Computed values

At the HSEsol level, a (001)-oriented film of SnSrP (ca. 9 Å thick, in the ordered crystal's own setting, outermost Sn sites occupied by Si) shows a theoretical energy gap of 0.00 eV. According to PBE+D3, a (001)-oriented film of AgCl (thickness ≈ 11 Å, Cu substituted for the outermost Ag) has an E_vac − E_VBM of 5.11 eV. According to PBE+D3(BJ), a (11-20)-oriented ZnMgSe2 surface in P3m1, #156 (8.3-Å-thick slab) has an E_vac − E_VBM of 6.07 eV. According to DFT-r2SCAN, neutral Hf_Ta (site 1 of 3) in Ta3ZrHf2N6 in P3m1, #156 (48 atoms per supercell, pure elements as reference) (remark: doubtful) has an E_f of -1.15 eV. At the DFT-r2SCAN level, Sb_Pd in PdCdLi2 in Fm-3m, #225 (substitution level 1/8) shows a substitution energy E_sub of -0.24 eV. At the DFT-PBE level, NaMnF4 in P21/c shows a ΔHf of -2.58 eV atom⁻¹. At the DFT-r2SCAN level, a (100)-oriented NbTiO4 surface in Cmmm, #65 (13.4-Å-thick slab) shows a D(E) averaged from about 0.2 eV below to about 0.2 eV above EF of 0.455 states/eV per atom. At the DFT-PBEsol level, a (11-20)-oriented Hg2CdS3 surface in P3m1, #156 (8.3-Å-thick slab) shows an electron affinity χ of 4.72 eV. At the HSE03 level, a (111)-oriented film of Li2Te (thickness ≈ 11 Å, Na substituted for the outermost Li) shows an E_vac − E_VBM of 3.16 eV. At the DFT-PBE level, neutral V_W in MoW2Si6 in C222, #21 (36-atom host supercell) shows an avg. 1NN radial relaxation around the defect (+ outward, − inward) of -0.081 Å and a max. displacement of host atoms of 0.129 Å. At the DFT (LDA) level, a (010)-oriented ZrPbS3 surface in Pnma, #62 (7.4-Å-thick slab) shows an average nearest-neighbor distance ⟨dNN⟩ of 2.450 Å, a height difference between the highest and lowest nuclei in the film of 6.194 Å and a shortest interatomic distance d_min of 2.352 Å. According to DFT (LDA), a neutral Sn-on-S antisite in Sn3SSe2 in P-3m1 (24-atom cell, from the pure elements) (remark: doubtful) has an E_f of 1.96 eV. At the DFT-r2SCAN level, neutral V_N in TaHfCN in R3m, #160 (28 atoms per supercell, pure elements as reference) shows an E_f of 2.75 eV. According to PBE+D3(BJ), a (11-20)-oriented Si2CGe surface in R3m, #160 (10.0-Å-thick slab) has a WF of 4.52 eV. According to SevenNet-l3i5 (machine-learned potential), an isolated sheet of AlB3N4 (remark: doubtful: the cell and its end members may not have kept one structure) has a mixing enthalpy ΔH_mix with respect to BN and AlN in the same 2D structure of 211.4 meV/atom. According to DFT-PBE, neutral V_In in InBPSb in R3m, #160 (28-atom host supercell) (remark: doubtful) has a theoretical max. energy gap near EF of 0.359 eV.